compound; symmetry; case; theory; remark; result
amorphous InGaZnO4 with an amorphous SiO2 overlayer (model #2); -; "O atom (bonded to 2 Si at 1.62 to 1.64 Å with an angle of 136°; 2.9 Å from the defect's centre; 6.3 Å into the amorphous SiO2 from the interface) at an O vacancy with added NH (charge 0; 6.3 Å into the amorphous SiO2 from the interface) in a stack"; PBEsol ΔSCF on HSE06 geometries; "atoms' shifts narrowly missed their lab check; one small model of the interface; includes this model's interface dipole"; "core-level O 1s binding-energy shift (relative to the mean line inside the amorphous InGaZnO4 without the defect) 1.72 eV; initial-state part of the O 1s shift (relative to the mean line inside the amorphous InGaZnO4 without the defect) -0.05 eV; final-state (screening) part of the O 1s shift (relative to the mean line inside the amorphous InGaZnO4 without the defect) 1.77 eV"
a-SiO2 with an OH site density of 4.1 sites/nm²; -; "reaction O-H* + Ru(cymene)(chd) → O-Ru(chd)(cymene·H)* (Ru(cymene)(chd) = (1,3-cyclohexadiene)(p-cymene)ruthenium) at a full inhibitor layer of acetic acid (bound by AcOH + OH* → C2H3O2* + H2O; 3.4 per nm²), 1.45 nm² cell"; r2SCAN+rVV10; "not checked against measurements; one patch of a glass that a learned potential made; the slab has a lower form"; reaction energy (from the separated reactants to the adsorbed products) 1.11 eV
adsorbed CHC on Ni(111); -; -; rev-vdW-DF2; this method missed its lab check; formation energy (against CH4(g) and H2(g)) 2.53 eV
bare W(110) surface; -; "reaction MoCl5 → MoCl4* + Cl* at a full inhibitor layer of pentanenitrile (bound by BuCN → C5H8N* + ½ H2; 2.7 per nm²), 1.48 nm² cell"; r2SCAN+rVV10; "not checked against measurements; the inhibitors move aside, over an unknown barrier"; reaction energy (from the separated reactants to the adsorbed products) -2.04 eV
reaction of [As(OH)3] with C3H4O4 in water to give [As(C3H3O4)(OH)2] and H2O; -; ligand, in any protonation state: malonate; DLPNO-CCSD(T)/CBS//B3LYP-D4 plus ωB97M-V/SMD solvation with no outer waters; not checked against measurements, and ωB97M-V/SMD's mean absolute error on binding constants is 8.1 log units; log10 of the equilibrium constant at 25 °C -1.6
amorphous In-Ga-Zn oxide (In:Ga:Zn = 2:1:1); -; "O atom (neighbours Ga at 1.86 Å (which has 4 O), Ga at 1.92 Å (4 O), In at 2.12 Å (6 O), In at 2.62 Å (6 O); 2.42 Å from the defect) at interstitial H (charge -1; as H on metal; nearest metals Ga at 1.9 Å, In at 2.0 Å, Zn at 2.5 Å, In at 3.0 Å and In at 3.1 Å)"; r2SCAN ΔSCF; "not checked against measurements; a learned potential made the glass; usually not the lowest form at this charge; without the cell's charged background, about 0.2 eV higher per unit of positive charge"; core-level O 1s binding-energy shift (relative to its element's mean in the defect-free film) 0.39 eV
gas-phase ion-pair formation e⁻ + ZnMe2(NMe3) → ZnMe(NMe3)⁺ + CH3⁻ + e⁻; -; -; B2GP-PLYP-D3(BJ)//ωB97X-D3(BJ); not checked against measurements; thermochemical threshold energy at 0 K 7.76 eV
pair of neutral B and Na atoms in vacuum; -; lowest electronic state found, relative to the separate atoms; scalar-relativistic CCSD(T); not checked against measurements; "interaction energy (0.25 Å apart) 884.9 eV; interaction energy (0.3 Å apart) 628.4 eV; interaction energy (0.35 Å apart) 456.6 eV; interaction energy (0.4 Å apart) 332.9 eV; interaction energy (0.45 Å apart) 243.9 eV; interaction energy (0.5 Å apart) 180.2 eV"
Si; Fd-3m; ordered alloy with Ge on 1 of 8 Si sites, neutral Si7Ge cell of symmetry P-43m, in tension along [111], other stresses relaxed; r2SCAN; -; "transverse strain (perpendicular to the load and to [1-10], at 1% tensile strain) -0.2 %; transverse strain (perpendicular to the load and to [1-10], at 2.5% tensile strain) -0.4 %; transverse strain (perpendicular to the load and to [1-10], at 5% tensile strain) -0.7 %; transverse strain (perpendicular to the load and to [1-10], at 7.5% tensile strain) -1.0 %; transverse strain (perpendicular to the load and to [1-10], at 10% tensile strain) -1.2 %; transverse strain (perpendicular to the load and to [1-10], at 12.5% tensile strain) -1.3 %"
hydroxylated monoclinic HfO2(-111), with 2.3 terminal OH and 2.3 bridging OH per nm²; -; band of the bend of OH bonded to Hf (one mode per cell) at the reacting site before the step O-H* + ZnEt2 → O-ZnEt* + C2H6, 1.3 nm² cell; rev-vdW-DF2; such values missed their lab check in r2SCAN+rVV10; harmonic wavenumber 680 cm-1
a-InGaZnO4 (cooling rate 3 K/ps); -; "Ga atom (bonded to 4 O; 3.27 Å from the defect) at an O vacancy holding one H (charge +1; as H on metal; the missing O was bonded to 2 Ga and 1 Zn; nearest metals Ga at 1.8 Å, Ga at 2.0 Å, Zn at 2.7 Å, Zn at 2.9 Å and Zn at 3.2 Å)"; r2SCAN; "such values missed their lab check; a learned potential made the glass"; "quadrupole coupling C_Q of ⁷¹Ga 14.7 MHz; field-gradient asymmetry η 0.87"
O2* → 2 O* on EtCp-precovered Ir(111) (1.2 EtCp/nm²); -; 1.61 nm² cell; harmonic transition-state theory on r2SCAN+rVV10//rev-vdW-DF2; "the same calculation in rev-vdW-DF2 missed its lab check on clean surfaces' barriers; any barrier to entering the layer is left out"; log10 of the reaction probability per collision from the gas (300 °C, if the layer doesn't block it) 0.0
β-Ga2O3; C2/m; arsenic dopant on an oxygen site, charge +2, spin 1/2, on the O site with 3 Ga at a mean 1.91 Å, about C1 symmetry, nucleus: O with 4 Ga at 1.89 to 2.14 Å, 3.03 Å from the atom with the most spin; DD-PBE0 on HSE06 geometries; this charge is never the stable one; "isotropic ¹⁷O hyperfine coupling a -16.6 MHz; axial ¹⁷O hyperfine coupling b (A∥ = a + 2b) -5.49 MHz; quadrupole coupling eQVzz/h of ¹⁷O -2.67 MHz; net spin on the atom (in its Voronoi cell) 0.035 electrons"
4H-SiC; P63mc; carbon vacancy defect next to a nitrogen dopant on a carbon site, 4H polytype, charge +1, on the C site with 4 Si at 1.89 Å and the C site with 4 Si at 1.88 to 1.90 Å, atom: C with 4 Si at 1.88 to 1.97 Å, 2.9 Å from the defect; PBEsol ΔSCF on r2SCAN geometries; such values missed their lab check; "core-level C 1s binding-energy shift (relative to the same site in the perfect crystal) 0.75 eV; core-level C 1s binding-energy shift (relative to the mean over C's sites in the perfect crystal) 0.78 eV"
Mo; Im-3m; [001] step on the (110) surface, unreconstructed, one layer high, from the vicinal (750) surface with terraces 13.3 Å wide; LDA on rescaled PBEsol geometries; the same calculation in r2SCAN+rVV10 missed its lab check; "step formation energy per period 681 meV; step formation energy per length 218.9 meV/Å"
pre-reaction complex of the gas-phase silylation MoCl4 + SiH2Cl2 → Mo(SiHCl2)Cl3 + HCl; -; triplet; ωB97X-D3(BJ); -; "Mo-Cl distance (bond that the reaction breaks) 2.25 Å; Mo-Cl Mayer bond order (bond that the reaction breaks) 1.02; H-Si distance (bond that the reaction breaks) 1.47 Å; H-Si Mayer bond order (bond that the reaction breaks) 0.95; Mo-Si distance (bond that the reaction forms) 3.74 Å; Mo-Si Mayer bond order (bond that the reaction forms) 0.00"
gas-phase reaction Ir(C5Me5)(CO)2 + NH3 → Ir(NH2)(CO)2 + C5Me5H; -; -; ωB97M(2)//PBE0-D3(BJ); not checked against measurements; reaction enthalpy at 298 K 193.0 kJ/mol
dissociation of adsorbed CH3CHCH into adsorbed CH3CCH and H on Cu(111); -; -; harmonic transition-state theory on optB88-vdW//rev-vdW-DF2; the same calculation in rev-vdW-DF2 missed its lab check on barriers; "log10 of the forward rate constant in s⁻¹ (200 °C) 3.7; log10 of the forward rate constant in s⁻¹ (300 °C) 5.3; log10 of the forward rate constant in s⁻¹ (400 °C) 6.4; log10 of the backward rate constant in s⁻¹ (300 °C, per site at unit coverages) 6.3"
InP (F-43m) with Ge on 3.7% of the P sites (7.3×10²⁰ cm⁻³); -; periodic array of neutral dopants, at the undoped r2SCAN+rVV10 lattice, no spin-orbit coupling; LAK on r2SCAN geometries; "not checked against measurements; its carriers are neither clearly free nor bound"; "band velocity relative to the undoped band's (corrected for the array's band folding, valence band, at the level that one hole per dopant would reach) 0.96; spectral weight kept by the unfolded band (valence band, at the level that one hole per dopant would reach) 61 %; share of the band on Ge (valence band, at the level that one hole per dopant would reach) 17 %; share of the band on the replaced atom before doping (valence band, at the level that one hole per dopant would reach) 2.7 %"
antiparallel PtSe2 homobilayer with the stacking sequence AbC AcB; -; at +4% biaxial strain, sites lettered from the bottom, anions in capitals; HSE06 on r2SCAN+rVV10 geometries; not checked against measurements; "valence band maximum relative to the vacuum above (at 0.21 of the way from Γ to K) -5.470 eV; share of the valence band maximum on layer 1 from the bottom 52 %; share of the valence band maximum on layer 2 from the bottom 48 %; conduction band minimum relative to the vacuum above (at 0.50 of the way from Γ to M) -4.574 eV; share of the conduction band minimum on layer 1 from the bottom 46 %; share of the conduction band minimum on layer 2 from the bottom 54 %"
antipolar orthorhombic (Pbca) ZrO2 with Mg on 3.12% of the cation sites and compensating vacancies on 1.56% of the O sites; -; clamped to the polar phase's (111) plane at +2% biaxial strain, in its own lowest orientation, one quasi-random Zr31MgO63 cell; r2SCAN; not checked against measurements; "shortest edge of the pseudocubic cell 5.100 Å; middle edge of the pseudocubic cell 5.141 Å; longest edge of the pseudocubic cell 5.319 Å"
electron-induced loss of a singly charged oxygen cation from gas-phase IrOF4 leaving neutral IrF4 and 2 free electrons; -; -; r2SCAN-D4//ωB97X-D3(BJ); not checked against measurements; thermochemical threshold energy at 0 K 16.73 eV
an isolated pair of neutral Mg and Cu atoms; -; lowest electronic state found, relative to the separate atoms; scalar-relativistic PBE0; not checked against measurements; "interaction energy (0.15 Å apart) 11618.4 eV; interaction energy (0.2 Å apart) 6659.4 eV; interaction energy (0.25 Å apart) 4251.9 eV; interaction energy (0.3 Å apart) 2782.4 eV; interaction energy (0.35 Å apart) 1874.8 eV; interaction energy (0.4 Å apart) 1306.8 eV"
p-OSG (SiCOH) with 2 CH3 per 3 Si (cell composition Si27C18O45H54); -; one triplet O2 molecule, at one cell's bottleneck, centred 2.66 Å from the nearest atom of the undisturbed glass, closest contact O to H 2.69 Å; r2SCAN on r2SCAN+rVV10 geometries; "not checked against measurements; the glass is a bond-switching model; the search can miss sites where the gas takes an electron or reacts; the top is approximate, as no saddle converged"; "barrier to permeation (highest point of the easiest path through the glass, relative to the free gas) -0.02 eV; barrier to diffusion (highest point of the easiest path through the glass, relative to the lowest site) 0.05 eV"
GaAs; -; hydrogen interstitial defect next to a gallium vacancy defect, charge -1, spin 1/2, about Cs symmetry, nucleus: H with 1 As at 1.51 Å, part of the defect, 2.86 Å from the atom with the most spin; PBEsol on HSE06 geometries; probably depends on the cell's size; "isotropic ¹H hyperfine coupling a -0.45 MHz; axial ¹H hyperfine coupling b (A∥ = a + 2b) -0.93 MHz; net spin on the atom (in its Voronoi cell) 0.012 electrons"
amorphous multicomponent oxide with In, Ga and Zn cations in a mole ratio of 1:3:2; -; O atom (bonded to 3 Ga at 1.83 to 2.11 Å), defect-free, quenched sample 3; HSE06 on r2SCAN geometries; "such values missed their lab check; a learned potential made the glass"; quadrupole coupling C_Q of ¹⁷O 3.88 MHz
B occupying an interstitial site at the coincidence boundary between Al3Sc(111) and Ti-terminated TiN(111); -; one solute atom per 0.87 nm², matched at 1:4 surface cells, rotated by 0°, TiN strained by -3.4% and -3.4%; RPBE; "the same calculation in r2SCAN missed its lab check; an idealized interface, with no sites tried inside the TiN; the conductor would break within itself first"; Rice-Wang change in the work of separation per solute atom (negative if embrittling) (solute on the TiN fracture surface) -0.35 eV
Si dangling bond (two Si and one O back bonds) near the interface of HfO2 on Si(001) with a SiO2 interlayer; -; 0.5 Å into the Si from interface 4, the lower (001) face of Si against SiO2, total charge 0, reaction: Si• + H2O → Si-OH + H; LC-ωPBE; "one path at one site in one model; the molecule starts bonded to another atom; the released atom ends up bonded, not free; not checked against measurements"; energy of the initial state relative to the neutral dangling bond alone and H2O in the gas -1.19 eV
HfZrO4; Pc; silver interstitial defect, an ordered alloy, in the lowest form on its migration path; r2SCAN; "a rival form or path lies close; not checked against measurements"; "relaxation volume (charge +1, Fermi level at the valence band top) 17.4 Å³; relaxation volume (charge +1, Fermi level at the conduction band bottom) 19.4 Å³"
H2(ads) on I-precovered Ru(0001) with an I areal density of 5.9 × 10^14 cm⁻²; -; 1.02 nm² cell; r2SCAN+rVV10//rev-vdW-DF2; the same calculation in rev-vdW-DF2 missed its lab check on clean surfaces; adsorption energy (negative if bound) -0.67 eV
rutile TiO2 with 2 Al for Ti and 1 O vacancy in 16 formula units; -; lowest arrangement found, (110) film clamped to the lattice of MoO2, space group C2, the ideal rutile cell's axes a ≤ b; PBEsol on r2SCAN+rVV10 geometries; "this method missed its lab check; the rutile cell can't hold a distortion that may lower it; for one orientation of the dopants"; "optical permittivity along a 5.75; optical permittivity along b 5.75; optical permittivity along c 7.38"
a-InGaO (In:Ga = 1:1); -; Ga atom (bonded to 4 O at 1.77 to 1.90 Å), defect-free, quenched sample 4; LAK on r2SCAN geometries; "such values missed their lab check; a learned potential made the glass"; quadrupole coupling C_Q of ⁷¹Ga -21.8 MHz